Simulation summary

Formula, Symmetry, Case, Functional, Remark, Mean transverse strain [%]
ordered In0.5Al0.5N, #156, under uniaxial strain of +3% in the [0001] direction, PBEsol, -, -0.746
Co3NiCu, #160, under uniaxial strain of -0.8% in the [0001] direction, PBEsol, doubtful, 0.179
Al2NP, #160, under uniaxial strain of +1% in the [1-100] direction, PBEsol, -, -0.279
HfTa3C2N2, #156, under uniaxial strain of -0.8% in the [0001] direction, PBE, -, 0.254
BaSr2O3, #164, under uniaxial strain of -2% in the [0001] direction, PBEsol, -, 0.583
chalcopyrite ZnGeAs2, I-42d, -1% uniaxial strain along [001], PBE, -, 0.317
InGa2N3, #156, under uniaxial strain of -1.2% in the [1-100] direction, PBEsol, -, 0.327
ordered BaZr0.5Ti0.5O3, #123, under uniaxial strain of +1.2% in the [110] direction, PBE, -, -0.278
ordered ZnS0.75Se0.25, #156, under uniaxial strain of +1% in the [0001] direction, LDA, -, -0.243
PdNiAs, #189, under uniaxial strain of +3.6% in the [11-20] direction, PBE, -, -1.380
PbSn4S5, #139, under uniaxial strain of -2% in the [110] direction, PBEsol, -, 0.173
CrTiHfN3, #156, under uniaxial strain of +1.2% in the [0001] direction, PBEsol, -, -0.311
ZrTa6C7, #166, under uniaxial strain of +1% in the [0001] direction, PBEsol, -, -0.257
Mg2ZnO3, P-3m1, +0.8% uniaxial strain along [1-100], r2SCAN, -, -0.176
ScNi6AsP3, #187, under uniaxial strain of -1.2% in the [0001] direction, PBE, -, 0.382
ilmenite-type MnNiO3, #148, under uniaxial strain of +1.5% in the [1-100] direction, PBE, not the ground state, -0.475
CdZnS2, P3m1, -1% uniaxial strain along [0001], PBEsol, -, 0.322
ordered Hf0.5Zr0.5O2, #115, under uniaxial strain of +2.4% in the [001] direction, PBEsol, -, -0.247
Mg2Cu, P6222, -1% uniaxial strain along [1-100], r2SCAN, -, 0.292
Sr2RuNbO6, P4/mmm, -1% uniaxial strain along [110], PBE, -, 0.309
MgSi2, R-3m, +1.6% uniaxial strain along [0001], PBEsol, -, -0.253
Zr2OsCu, #123, under uniaxial strain of -0.8% in the [110] direction, PBE, -, 0.292
LaRu3Si2, #191, under uniaxial strain of -3% in the [0001] direction, PBE, -, 1.541
SrScCu10, P6/mmm, +3% uniaxial strain along [0001], PBE, -, -0.863